amorphous InGaZnO4 of low density (4.75 g/cm³), O atom (bonded to 2 In and 1 Ga at 1.91 to 2.14 Å), defect-free, quenched sample 2 by HSE06 on r²SCAN geometries (remark: such values missed their lab check; a learned potential made the glass) => quadrupole coupling C_Q of ¹⁷O 4.29 MHz